| Compound | Case | Functional | Remark | Result |
|---|---|---|---|---|
| SiH$_{2}$F* → SiH$_{2}$* + F* on Rh(211) | - | optB88-vdW//rev-vdW-DF2 | the same calculation in rev-vdW-DF2 missed its lab check; a bond is so stretched that an adsorbate may be little more than its pieces; only an estimate, as no saddle converged | activation energy from the adsorbed reactant 1.17 eV |
| SiH$_{3}$Cl(ads) → SiH$_{2}$Cl(ads) + H(ads) on hexagonal MoSi$_{2}$(10-11) (Si termination) | - | RPBE//rev-vdW-DF2 | the saddle is mainly another motion than the bond's breaking; further bonds break past the saddle; the reactant is unbound in this method, so this means little | activation energy from the adsorbed reactant 0.36 eV |
| the reaction C2* → 2 C* on Al-terminated γ-TiAl(110) | - | RPBE//rev-vdW-DF2 | the saddle has no imaginary mode on a rigid slab; the surface itself rearranges; the barrier may be too low, as DFT didn't follow the whole path | activation energy from the adsorbed reactant 0.95 eV |
| the reaction Ir(MeCp)(chd)* → Ir(cyclo[C(CH2)CHCHCHCH])(chd)* + H* on Ir(211) | chd: 1,3-cyclohexadiene | r²SCAN+rVV10//rev-vdW-DF2 | the same calculation in rev-vdW-DF2 missed its lab check | activation energy from the adsorbed reactant 1.45 eV; transition-state energy relative to the gas-phase reactant -4.14 eV |
| reaction Ru(acac)3* → Ru(CH3C(O)CHC(CH2)O)(acac)2* + H* on Ru(0001) precovered with 5.0 O per nm² | 1.59 nm² cell, acac: acetylacetonate | r²SCAN+rVV10//rev-vdW-DF2 | the same calculation in rev-vdW-DF2 missed its lab check on clean surfaces' barriers | activation energy from the adsorbed reactant 0.14 eV; E$_{TS}$(covered) − E$_{TS}$(clean), both relative to the gas phase 0.49 eV |
| reaction SiH2OCH(CH2N(CH3)2)(CH3)* → dmap* + SiH2* on Ni/Si-terminated NiSi(010) (axes b < a < c) | dmap: 1-dimethylamino-2-propoxide | r²SCAN+rVV10//rev-vdW-DF2 | the same calculation in rev-vdW-DF2 missed its lab check | activation energy from the adsorbed reactant 0.06 eV |
| elementary step H$_{2}$O* + * → OH* + H* on C54-TiSi$_{2}$(111) with Si termination | - | r²SCAN+rVV10//rev-vdW-DF2 | the same calculation in rev-vdW-DF2 missed its lab check | activation energy from the adsorbed reactant 0.64 eV; transition-state energy relative to the gas-phase reactant 0.23 eV |
| the reaction CNH2* → CNH* + H* on W(110) | - | optB88-vdW//rev-vdW-DF2 | the same calculation in rev-vdW-DF2 missed its lab check | activation energy from the adsorbed reactant 1.22 eV |
| CH$_{3}$CH(CH$_{3}$)O* → CH$_{3}$C(CH$_{3}$)O* + H* on Cu(111) | - | optB88-vdW//rev-vdW-DF2 | the same calculation in rev-vdW-DF2 missed its lab check | activation energy from the adsorbed reactant 1.18 eV |
| loss of one F atom from adsorbed SiF$_{3}$I to the surface, forming SiF$_{2}$I* and F*, on Si-terminated WSi$_{2}$(112) in the tetragonal phase | - | RPBE//rev-vdW-DF2 | the reactant is unbound in this method, so this means little | activation energy from the adsorbed reactant 1.18 eV |
| reaction cyclo[CH(SiI)CHCHCHCH]* → cyclo[CH(Si)CHCHCHCH]* + I* on Si-terminated CoSi$_{2}$(111) | - | optB88-vdW//rev-vdW-DF2 | the same calculation in rev-vdW-DF2 missed its lab check | activation energy from the adsorbed reactant 0.35 eV |
| surface reaction SiIN(CH$_{3}$)$_{2}$_ads → N(CH$_{3}$)$_{2}$_ads + SiI_ads on Mo$_{3}$Si(110), Si termination | - | rev-vdW-DF2 | this method missed its lab check | activation energy from the adsorbed reactant 0.65 eV |
| the reaction MoOBr3* → MoOBr2* + Br* on Mo/N-terminated β-Mo2N(001) | - | RPBE//rev-vdW-DF2 | - | activation energy from the adsorbed reactant 0.23 eV |
| Al(C$_{2}$H$_{5}$)Cl(a) → Al(C$_{2}$H$_{5}$)(a) + Cl(a) on CoAl(110)-Al/Co | - | rev-vdW-DF2 | this method missed its lab check | activation energy from the adsorbed reactant 0.12 eV |
| the reaction BH2Cl* → BH2* + Cl* on Mo(111) | - | optB88-vdW//rev-vdW-DF2 | the same calculation in rev-vdW-DF2 missed its lab check | activation energy from the adsorbed reactant 0.03 eV; transition-state energy relative to the gas-phase reactant -2.47 eV |
| breakdown of the acetylacetonate complex Al(N(CH$_{3}$)$_{2}$)2(acac) into Al(N(CH$_{3}$)$_{2}$)(acac) and N(CH$_{3}$)$_{2}$ (all adsorbed) on the aluminum/scandium-terminated (111) face of Al$_{3}$Sc | acac: acetylacetonate | optB88-vdW//rev-vdW-DF2 | the same calculation in rev-vdW-DF2 missed its lab check | activation energy from the adsorbed reactant 0.92 eV; transition-state energy relative to the gas-phase reactant -1.23 eV |